First-principles data

Task: estimate the r2SCAN meta-GGA result for Cu2TlGaSe4 (I-4).
Answer: incompressibility 61 GPa

Task: estimate the GAM result for AlGaB2P4 (Pm, #6).
Answer: mean atomic volume 15.9 Å^3/atom

Task: estimate the r2SCAN meta-GGA result for ZrHfSb (C2/c, #15).
Answer: avg. distance from Zr to its 5 NNs 2.950 angstrom and avg. distance from Hf to its 5 NNs 2.947 angstrom

Task: estimate the vdW-DF3-opt1 result for Ga2ZnMgSr (I-4m2, #119) (at 3 GPa).
Answer: density of states within about 0.2 eV of the Fermi energy 0.406 states/eV per atom